silver grain boundary diffusion in fcc copper at the Σ9 (221)[1-10] symmetric tilt GB by RPBE (remark: the same calculation in r2SCAN missed its lab check; may depend on the cell's width) => activation energy including any defect formation (along [1-10]) 0.69 eV, activation energy in the easiest direction minus the bulk's -0.87 eV, activation energy in the easiest direction minus the bulk's, plus the segregation energy -1.06 eV